{"formula": "Ag4Sn", "sg": "I4/m", "case": "(101) surface, 7.1 Å film", "xc": "HSE06 hybrid DFT", "remark": "doubtful: it includes the strain energy of another functional's geometry", "surface energy [J/m²]": 0.79}
{"formula": "BaMg2PtAu", "sg": "I4mm", "case": "(100) surface, 4.4 Å film", "xc": "HSEsol", "work function [eV]": 2.87}